Calculated properties

OFR2 predicts that NiTi (Pnma) (remark: doubtful: it includes the strain energy of another functional's geometry) has an E$_{form}$ of -0.4 eV/atom. When NiTi (B2, Pm-3m) is measured, the formation enthalpy is -67.7 kJ/mol (298.15 K, calorimetry).
r2SCAN+SOC gives CaPtPdGa$_{2}$ (P4/nmm) a calculated band-gap energy of 0.0 eV.
r²SCAN gives the Li$_\text{Pd}$ defect (14-fold site) in Sc$_{4}$IrPd$_{3}$ (P4/mmm) (1 of 12 replaced) a lattice parameter a of 3.225 angstrom, a c of 13.52 angstrom, a ⟨d⟩ from the doped site to its 14 NNs of 3.033 angstrom and a change in average atomic volume of 0.338 %.
r2SCAN+SOC gives IrRh$_{3}$(100) surface (I4/mmm) (t$_{film}$ = 3.8 Å) a work function of 5.1 eV.
HSEsol predicts that AcHO$_{2}$ (P2$_{1}$/m) has a calculated band-gap energy of 4.6 eV.
HSEsol gives a sheet of In$_{2}$Sb$_{4}$Se$_{4}$Te$_{5}$ (Cm) (2 layers thick) a calculated direct gap E$_{g}$,dir of 0.648 eV.
HSE predicts that ordered In$_{0.5}$Al$_{0.5}$P$_{0.25}$Sb$_{0.75}$ (Cm) has a shortest interatomic distance d$_{min}$ of 2.392 angstrom.
r2SCAN+SOC predicts that Sc$_{2}$HfZn$_{6}$(10$\bar{1}$0) surface (P6/mmm) (t$_{film}$ = 6.4 Å) has a work function of 4.3 eV.